Simulation summary

1. Ba4Bi5Sn2 (space group P2/m, no. 10): r2SCAN+rVV10 EFG tensor eigenvalue V_zz for Sn -17.4 ×10²¹ V/m², η_Q(Sn) 0.44